First-principles data

| Crystal | Space group | Case | Functional | Remark | Result |
|---|---|---|---|---|---|
| non-crystalline In-Ga oxide of metal composition In:Ga = 1:2 | - | Ga atom (bonded to 5 O at 1.86 to 2.03 Å), undefected host, quenched structure no. 8 | LAK on r²SCAN geometries | such values missed their lab check; a learned potential made the glass; the sign means little, as η is near 1 | C_Q(⁷¹Ga) 13.0 MHz |
| non-crystalline In-Zn oxide of metal composition In:Zn = 1:2 | - | In atom (bonded to 6 O; 3.64 Å from the defect) at an O vacancy (charge +2; the missing O was bonded to 2 In and 2 Zn; nearest metals Zn at 1.9 Å, In at 1.9 Å, Zn at 2.0 Å, In at 2.5 Å and Zn at 3.0 Å) | LAK on r²SCAN geometries | such values missed their lab check, which had only other elements; a learned potential made the glass | ¹¹⁵In NMR quadrupolar coupling parameter C_Q 170 MHz |
| exchange reaction InF₃(g) + In(CH₃)₃(g) → In(CH₃)F₂(g) + In(CH₃)₂F(g) | - | - | collision theory for hard spheres 5 Å across | not checked against measurements; no saddle was found, and the real rate may be far lower; the pair may be trapped as a complex | upper-bound log₁₀[k∞(100 °C)/(cm³ molec⁻¹ s⁻¹)] -9.6; upper-bound log₁₀[k∞(200 °C)/(cm³ molec⁻¹ s⁻¹)] -9.6; upper-bound log₁₀[k∞(300 °C)/(cm³ molec⁻¹ s⁻¹)] -9.5; upper-bound log₁₀[k∞(400 °C)/(cm³ molec⁻¹ s⁻¹)] -9.5 |
| free-standing (110)-cut membrane of rutile-structured TiO₂ (P42/mnm) comprising 6 cationic layers | - | 2×1 cell, bare, 2 Al on Ti sites and 1 O vacancy per 38 Å² cell, dopants in the outermost cation layer | r²SCAN+rVV10 | not checked against measurements | solution energy (taking up corundum and giving off rutile TiO2) 0.882 eV per Al; ΔE_vac(doped) − ΔE_vac(undoped) with ΔE_vac taken as dopant-side face minus far face -0.40 eV |
| GaAs(110) with every top-layer Ga capped by one OH group and every top-layer As capped by one H | - | recoil ejection of OH from the surface, 4.743 eV center-of-mass recoil of OH along the outward normal, with its O atom 0.49 Å below the highest atom and 1 O-Ga bond to the substrate, cell area 1.35 nm², T = 0 K, one trajectory | r²SCAN molecular dynamics | - | increase in potential energy at t = 7.62 fs 1.03 eV; increase in potential energy at t = 16.37 fs 2.23 eV; increase in potential energy at t = 26.87 fs 3.13 eV; increase in potential energy at t = 41.87 fs 3.61 eV; increase in potential energy at t = 59.87 fs 3.93 eV; increase in potential energy at t = 80.87 fs 4.14 eV |
| zinc blende ZnS(110), unpassivated | - | etch step *ZnBr + HBr(g) → *ZnBr-Br + H (on 1 S), where Br is shared with Zn (HBr splitting its H-Br bond; once the site has reacted with 1 HBr), 1.22 nm² surface cell | RPBE//r²SCAN+rVV10 | not checked against measurements; a higher saddle may lie on the way; the saddle covers only a later part of the step | transition-state energy relative to the initial state of the path 0.35 eV; energy of the TS referenced to the separated reactants -0.02 eV |
| the aqueous cleavage of the Si-C bond of SiF3-CH2NH2 (a cluster model of a low-k film, as made or after a plasma) by OH⁻ | - | 3 further explicit waters, etchant at 1 mol/L, associative path | ωB97M-V/SMD//B3LYP-D4 | this method missed its lab check | Gibbs energy change ΔG for forming the prereaction complex from the separated reactants at 25 °C 30.3 kJ/mol; ΔG‡(TS1) vs. separated reactants (Si–O formation + H transfer, 25 °C) 41.6 kJ/mol; free-energy difference at 25 °C (first intermediate, an adduct, minus separated reactants) -65.8 kJ/mol; Gibbs free energy of TS2 (Si–O bond formation with H transfer) relative to the separated reactants at 25 °C -19.6 kJ/mol; G_rel of intermediate 2 (adduct, 25 °C, reference: reactants at infinite separation) -57.2 kJ/mol; ΔG of TS3 relative to separated reactants (Si–C bond breaking, H transfer, 25 °C) 42.9 kJ/mol |
| wurtzite AlN | P63mc | Hf on Al's site next to a vacancy of Al, charge -1, spin 1/2, about C1 symmetry, nucleus: Al with 4 N at 1.87 to 1.89 Å, 1.87 Å from the atom with the most spin | r²SCAN on HSE06 geometries | the isotropic part lacks core polarization | a_iso(²⁷Al) -29.5 MHz; axial part b of the aluminum-27 hyperfine interaction (A∥ = A_iso + 2b) 1.10 MHz |
| Cu | Fm-3m | step along [1-10] on the (110) surface, unreconstructed, one layer high, from the vicinal (5 5 -1) surface with terraces 8.9 Å wide | DFT (PBEsol) | the same calculation in r2SCAN+rVV10 missed its lab check | step formation energy E_step per unit cell along the step 8 meV; step formation energy β per unit length 3.1 meV/Å |
| reactant-side complex (gas-phase oxidative addition, RhCl(CO) + SiHCl₃ → RhH(SiCl₃)Cl(CO)) | - | spin triplet | PBE0-D3(BJ)//ωB97X-D3(BJ) | not checked against measurements | ΔH(298 K) relative to separated reactants -38.3 kJ/mol |
| a-In–Ga–Zn–O with cation ratio In:Ga:Zn = 1:2:1 | - | O atom (neighbours Ga at 1.85 Å (which has 3 O), Ga at 1.91 Å (4 O), Ga at 2.04 Å (5 O); 2.05 Å from the defect) at an O vacancy with one H 2.0 Å away (charge 0; as H on metal; the missing O was bonded to 2 Ga and 1 Zn; the metals nearest to the vacant site are Ga at 1.6 Å, Zn at 2.1 Å, Ga at 2.3 Å, Ga at 3.1 Å and Zn at 3.1 Å) | r2SCAN meta-GGA | not checked against measurements; a learned potential made the glass; this form is never the stable one in HSE06 | isotropic component of the ¹⁷O hyperfine tensor -35.2 MHz; principal ¹⁷O hyperfine coupling constant of smallest magnitude -26.3 MHz; oxygen-17 principal hyperfine parameter A of intermediate magnitude -26.8 MHz; principal ¹⁷O hyperfine coupling constant of largest magnitude -52.5 MHz |
| amorphous SiO2 with 4.1 F per nm² | - | etch step (*O)2SiF2 + HF(g) → (*O)SiF3 + *OH (HF breaking the Si-O back bond; once the site has reacted with 1 HF), at the Si that starts bonded to F at 1.56, F at 1.57, O at 1.60 and O at 1.60 Å, whose 1.60 Å bond breaks, 1.45 nm² cell | r²SCAN+rVV10 | this method missed its lab check on barriers; one patch of a glass that a learned potential made; one site of one small amorphous model; the surface is metastable, as it has a lower form | reaction barrier measured from the adsorbed initial state 1.09 eV; ΔE‡ measured from the separated reactants 0.64 eV; backward activation energy Ea,b 1.11 eV; largest energy rise from any state to a later one on the reaction profile (overall barrier) 1.09 eV |
| a-In–Ga–Zn–O with cation ratio In:Ga:Zn = 4:1:1 | - | O atom (bonded to 2 In and 1 Ga; 3.69 Å from the defect) at an O vacancy (charge +2; the missing O was bonded to 2 In and 1 Ga; nearest metals In at 2.0 Å, Ga at 2.1 Å, In at 2.7 Å, Zn at 3.1 Å and Ga at 3.1 Å) | HSE06 on r²SCAN geometries | such values missed their lab check; a learned potential made the glass | electric quadrupole coupling constant C_Q of the O-17 nucleus 4.98 MHz |
| cubic AlRh | No. 221 | S diffusing interstitially, p(H₂S) = p(H₂) = 1 bar, assuming a dilute solution and no compound formation | r²SCAN + harmonic transition-state theory | not checked against measurements; the small cell strains the interstitial, raising its energy; the small cell strains the saddle, raising its energy | log₁₀[Φ/(atoms m⁻¹ s⁻¹)] at 100 °C -68.3; log₁₀[Φ/(atoms m⁻¹ s⁻¹)] at 400 °C -29.0; log₁₀[Φ/(atoms m⁻¹ s⁻¹)] at 800 °C -10.7 |
| bilayer of GaSe-type Ga2SSe (S-Ga-Ga-Se from the bottom) on H-MoTe2 sliding from AbA BccB to AbA CaaC stacking | - | stacking written from the bottom layer up, anion sites capitalized, lattice mismatch fully accommodated by strain | optB86b-vdW | not checked against measurements | a 3.596 angstrom; change in the electrostatic potential offset (upper vacuum plateau minus lower) 71.4 mV; 2D ferroelectric polarization (half the magnitude of the out-of-plane dipole change per area on switching) 0.316 pC/m |
| β-Si3N4(0001) with 6.0 F and 6.0 NH per nm², after replacing 1.3 N per nm² by 3 F each | - | removal of one surface atom as SiF4(g), 1.50 nm² cell | RPBE//r²SCAN+rVV10 | not checked against measurements; a rebuilt layer, which a real surface needn't reach; an upper bound | energy of removal at the most favourable site found, using surface ligands where any are needed 2.90 eV |